| formula | space group | system | method | n-type PF_max (averaged over directions, model fitted to full electron-phonon matrix elements) [μW/(cm K²)] |
|---|---|---|---|---|
| monoclinic Mg2ZnS3 | Cc, #9 | carriers: electrons | a model fitted to full electron-phonon transport (PBEsol, on bands fitted to HSE06's) | 3.6 |
| tetragonal Mg2HgZnS4 | I-42m, #121 | carriers: electrons | a model fitted to full electron-phonon transport (PBEsol, on bands fitted to HSE06's) | 3.3 |